{"formula": "NbRhCo2", "sg": "P4/mmm", "xc": "r²SCAN", "V/N [A^3/atom]": 12.7}
{"formula": "LuSbTeY", "sg": "C2/m, no. 12", "xc": "HISS", "V/N [A^3/atom]": 28.6}